Computed values

Ta2RuAu (No. 129) by DFT-PBEsol -> V/N 16 A^3/atom